Ni3Ti-type Pd3Ti, Bi_{Ti} center (site 2 of 2), 1 in 12 by r2SCAN meta-GGA (remark: doubtful: the average over energy may be far from the value at the Fermi level itself, and can even change the other way) -> density of states within about 0.4 eV of the Fermi level 0.415 states/eV per atom
Ta4N5 in I4/m, C_{N} center (4-fold site), 1 in 20 by r2SCAN meta-GGA -> density of states within about 0.4 eV of the Fermi level 0.171 states/eV per atom